{"formula": "Cs₂Na₂SeTe", "sg": "P4mm", "xc": "PBEsol", "theoretical energy band gap [eV]": 2.0}
{"formula": "PrAu₂In", "sg": "Fm-3m", "case": "(110) surface, slab thickness = 5.0 Å", "xc": "LDA", "WF [eV]": 3.5}
{"formula": "Y₃RuO₆", "sg": "R-3", "case": "neutral Cuᵢ, simulation box of 40 atoms", "xc": "HSE06", "theoretical energy separation between the highest filled and lowest empty states [eV]": 1.037, "total magnetic moment per cell [μ_B]": 3, "largest on-site spin moment [μ_B]": 1.658}
{"formula": "Cr₃W₃Pt₂", "sg": "R32", "xc": "optB86b-vdW", "remark": "doubtful: it includes the strain energy of another functional's geometry", "formation energy from the elements [eV per atom]": 0.0}
{"formula": "Mo2Al", "sg": "P-3m1", "xc": "HSE06", "theoretical energy band gap [eV]": 0.0}
{"formula": "CrCo₅Ga₄", "sg": "P4/mmm", "case": "(101) surface, slab thickness = 8.3 Å", "xc": "PBEsol", "net magnetization [μ_B/atom]": 0.4}
{"formula": "Ca3SnSe4", "case": "(110) film, about 12 Å thick ({100} on the underlying cubic axes), with Mg for the outermost Ca", "xc": "HISS", "ionization potential (IP) [eV]": 5.1}
{"formula": "ScSbTe", "sg": "Pnma", "case": "(001) surface, 14.5 Å film", "xc": "r2SCAN", "theoretical energy band gap [eV]": 0.4}
{"formula": "MgCdZnSe3", "sg": "P3m1", "case": "P substituting for Se (next to 1 Cd and 3 Mg), 1 in 12", "xc": "r2SCAN+D3(BJ)", "remark": "doubtful: the moment doesn't fit the electron count, so bands are partly filled on this k-mesh", "total magnetic moment per cell [μ_B]": 0.776, "largest on-site spin moment [μ_B]": 0.281}
{"formula": "wurtzite magnesium telluride", "case": "Re_Mg, site fraction 1/24", "xc": "LDA", "theoretical energy separation between the highest filled and lowest empty states [eV]": 0.536}
{"formula": "Y₂Hf₃TiRh₆", "sg": "I4mm", "xc": "r2SCAN", "density of states within about 0.4 eV of the Fermi energy [states/eV per atom]": 0.686, "energy of mixing ΔE_mix (reference states: YHf₂Rh₃ and YTi₂Rh₃, both in space group P4/mmm) [meV/atom]": 8.403}
{"formula": "Zr6O11", "sg": "Pmm2", "case": "Nb substituting for Zr (site 3 of 6), 16.7% Nb", "xc": "PBEsol+DMFT", "max. long-lived d moment (PM state) [μ_B]": 0.899, "largest instantaneous d-shell magnetic moment [μ_B]": 1.492}
{"formula": "LiCaGaF₆", "sg": "P312", "case": "(11-20) surface, slab thickness = 7.6 Å", "xc": "r2SCAN-L", "remark": "doubtful: it includes the strain energy of another functional's geometry", "E_surf [J/m^2]": 0.8}
{"formula": "orthorhombic lead dichloride", "case": "(110) surface, slab thickness = 5.4 Å", "xc": "LDA", "remark": "doubtful: it includes the strain energy of another functional's geometry", "E_surf [J/m^2]": 0.3}
{"formula": "Sc₃ZnAl₂", "sg": "P4/mmm", "case": "(101) surface, slab thickness = 12.5 Å", "xc": "HISS", "WF [eV]": 3.8}
{"formula": "Cu₄Al₇NiO₁₆", "sg": "C222₁", "case": "middle one of the dopant pairs", "xc": "HSE06", "remark": "doubtful", "total magnetic moment per cell [μ_B]": 6, "largest on-site spin moment [μ_B]": 0.884}